First-principles data

## C (space group Fd-3m), Se on C's site, neutral, 1e20 defects/cm³
r²SCAN + T-matrix and Boltzmann transport results
remark: this method missed its lab check
κL (300 K, boundary MFP 20 nm): 56.4 W m-1 K-1
κL (300 K, boundary MFP 100 nm): 129 W m-1 K-1
κL (300 K, boundary MFP 1000 nm): 203 W m-1 K-1

## wurtzite GaN (space group P63mc), interstitial Ni, charge +2, 2 unpaired electrons, no free-carrier scattering, averaged over directions
r²SCAN + T-matrix and Boltzmann transport results
remark: this method missed its lab check on dopants that give free carriers; the defect's scattering is probably a little low; leaves out scattering by the defect's spin or reorientation
phonon thermal conductivity at room temperature and a defect density of 1 × 10¹⁷ cm⁻³: 240 W m-1 K-1
lattice component of the thermal conductivity at room temperature with 1 × 10¹⁸ defects per cm³: 236 W m-1 K-1
phonon contribution to the thermal conductivity at room temperature with 1 × 10¹⁹ defects per cm³: 205 W m-1 K-1
kph (300 K, defect conc. 1e20 cm⁻³): 119 W m-1 K-1
lattice thermal conductivity (LTC) with 1 × 10^21 defects/cm^3 at room temperature: 48.5 W m-1 K-1

## alpha-Al2O3 (space group #167), antimony replacing aluminum, q = -2, Sb relaxed off-site, no electron–phonon scattering, defect density 1e20 cm⁻³, isotropic average
PBEsol (partly with r²SCAN force constants) + T-matrix and Boltzmann transport results
remark: the same calculation in r2SCAN missed its lab check on dopants that give free carriers; the defect's scattering is probably a little low; may not be converged in the phonon mesh; the change in the bonds probably reaches beyond the atoms calculated
κL (300 K, boundary MFP 20 nm): 9.07 W m-1 K-1
κL (300 K, boundary MFP 100 nm): 13.1 W m-1 K-1
κL (300 K, boundary MFP 1000 nm): 18.3 W m-1 K-1

## 4H-SiC, cobalt replacing carbon, 4H, C k site, +1 charge state, off-center Co, resembling a vacancy–interstitial pair, free-carrier scattering neglected, defect concentration 1×10²⁰ cm⁻³
PBEsol (partly with r²SCAN force constants) + T-matrix and Boltzmann transport results
remark: the same calculation in r2SCAN missed its lab check on dopants that give free carriers; the defect's scattering is probably a little low; from a small supercell, whose images affect the defect strongly; rough, as a distortion around the defect is nearly unstable
lattice thermal conductivity perpendicular to the c axis at room temperature: 119 W m-1 K-1
κL ∥ c at room temperature: 118 W m-1 K-1